Simulation summary

H_i at the SiO2/Al0.25Ga0.75N interface for both polarities of Al0.25Ga0.75N, 2.6 Å into the Al0.25Ga0.75N from interface 2, the N face, (000-1), of Al0.25Ga0.75N against SiO2, bonded to 1 N at charge +1, bonded to 3 Al at charge -1, Fermi level at the VBM of Al0.25Ga0.75N, against H2 molecules
functional: DFT-r2SCAN
remark: one site in one model; the H stays a proton, with its electrons on the stack's own atoms; not checked against measurements
formation energy (charge 0): 2.12 eV